Computed values

r2SCAN+rVV10 gives BaTeS₃ [Pna2₁] a Ba 5p electron count per atom (filled states) of 6.0, a centroid of the occupied Ba 5p PDOS (E_VBM = 0) of -12.34 eV, a Te 5s electron count per atom (filled states) of 1.8, a centroid of the occupied Te 5s PDOS (E_VBM = 0) of -11.84 eV, a Te 5p electron count per atom (filled states) of 3.1 and a S 3p electron count per atom (filled states) of 4.9.